First-principles data

Within binary-encounter-Bethe (BEB) theory on G0W0 levels//ωB97X-D3(BJ), gaseous AlMe2(SiCl3) (name: dimethyl(trichlorosilyl)aluminium) (remark: this method missed its lab check) is found to have a σ_max (total electron-impact ionization) of 23.0 Å². gaseous Ni(OH) (name: hydroxonickel) was studied in binary-encounter-Bethe (BEB) theory on G0W0 levels//ωB97X-D3(BJ) (remark: not checked against measurements), where its σ_max (total electron-impact ionization) equals 6.80 Å² and its peak position of the electron-impact ionization cross section equals 106 eV. gaseous NbS2 (name: niobium disulfide) was studied in binary-encounter-Bethe (BEB) theory on G0W0 levels//ωB97X-D3(BJ) (remark: not checked against measurements), where its σ_max (total electron-impact ionization) equals 14.7 Å² and its peak position of the electron-impact ionization cross section equals 56 eV. gaseous InMe2F (name: fluorodimethylindium) was studied in binary-encounter-Bethe (BEB) theory on G0W0 levels//ωB97X-D3(BJ) (remark: this method missed its lab check), where its σ_max (total electron-impact ionization) equals 11.8 Å². Within binary-encounter-Bethe (BEB) theory on G0W0 levels//ωB97X-D3(BJ), gaseous Bi(OMe)3 (name: trimethoxobismuth) (remark: this method missed its lab check) is found to have a σ_max (total electron-impact ionization) of 19.3 Å². Within binary-encounter-Bethe (BEB) theory on G0W0 levels//ωB97X-D3(BJ), gaseous GeMe3I (name: iodotrimethylgermane) (remark: this method missed its lab check) is found to have a σ_max (total electron-impact ionization) of 19.0 Å². gaseous BH(NMe3) (name: hydrido(trimethylamine)boron) was studied in binary-encounter-Bethe (BEB) theory on Hartree-Fock orbitals with an ωB97M-V threshold (remark: this method missed its lab check; a ground state's spin is unsure), where its σ_max (total electron-impact ionization) equals 13.7 Å². gaseous IrO(OH) (name: hydroxooxoiridium) was studied in binary-encounter-Bethe (BEB) theory on G0W0 levels//ωB97X-D3(BJ) (remark: not checked against measurements), where its σ_max (total electron-impact ionization) equals 9.54 Å² and its peak position of the electron-impact ionization cross section equals 82 eV. gaseous RuH2F2 (name: difluorodihydridoruthenium) was studied in binary-encounter-Bethe (BEB) theory on G0W0 levels//ωB97X-D3(BJ) (remark: not checked against measurements), where its σ_max (total electron-impact ionization) equals 8.51 Å² and its peak position of the electron-impact ionization cross section equals 96 eV. Within binary-encounter-Bethe (BEB) theory on G0W0 levels//ωB97X-D3(BJ), gaseous Se(NEt2)(OH) (name: (diethylamido)(hydroxo)selenium) (remark: this method missed its lab check) is found to have a σ_max (total electron-impact ionization) of 20.5 Å². Within binary-encounter-Bethe (BEB) theory on G0W0 levels//ωB97X-D3(BJ), gaseous MoO2Br2 (name: dibromodioxomolybdenum) (remark: not checked against measurements) is found to have a σ_max (total electron-impact ionization) of 14.9 Å² and a peak position of the electron-impact ionization cross section of 75 eV. gaseous Co(NH2)(cod) (name: amido(1,5-cyclooctadiene)cobalt) was studied in binary-encounter-Bethe (BEB) theory on Hartree-Fock orbitals with an ωB97M-V threshold (remark: not checked against measurements), where its σ_max (total electron-impact ionization) equals 24.1 Å² and its peak position of the electron-impact ionization cross section equals 80 eV. gaseous AlH2(CF3) (name: dihydrido(trifluoromethyl)aluminium) was studied in binary-encounter-Bethe (BEB) theory on Hartree-Fock orbitals with an ωB97M-V threshold (remark: this method missed its lab check), where its σ_max (total electron-impact ionization) equals 7.59 Å². Within binary-encounter-Bethe (BEB) theory on G0W0 levels//ωB97X-D3(BJ), gaseous SnCl2(OiPr) (name: dichloro(isopropoxo)tin) (remark: this method missed its lab check) is found to have a σ_max (total electron-impact ionization) of 20.9 Å². gaseous MoOCl2 (name: dichlorooxomolybdenum) was studied in binary-encounter-Bethe (BEB) theory on G0W0 levels//ωB97X-D3(BJ) (remark: not checked against measurements), where its σ_max (total electron-impact ionization) equals 12.8 Å² and its peak position of the electron-impact ionization cross section equals 74 eV. gaseous RhS2 (name: rhodium disulfide) was studied in binary-encounter-Bethe (BEB) theory on G0W0 levels//ωB97X-D3(BJ) (remark: not checked against measurements; a ground state's spin is unsure; a species has a lower, rearranged form), where its σ_max (total electron-impact ionization) equals 14.0 Å² and its peak position of the electron-impact ionization cross section equals 66 eV.